Calculated properties

PBEsol predicts that Ba2LuAuO6 (Fm-3m, #225) has a Voigt–Reuss–Hill shear modulus of 85.12 GPa, a VRH-averaged elastic modulus E of 214.2 GPa, a C11 of 304.8 GPa, a C12 of 69.35 GPa and a C44 of 68.35 GPa.
vdW-DF3-opt2 predicts that Y2ScInN4 (Pmmm, #47) (remark: without LO-TO splitting) has an ω_max(Γ) of 588 cm^-1.